Calculated properties

[r2SCAN meta-GGA] RbK2OsO4 (I-4m2, #119) (remark: has imaginary modes): largest imaginary phonon frequency = -64 cm^-1, highest lattice vibrational frequency = 863 cm^-1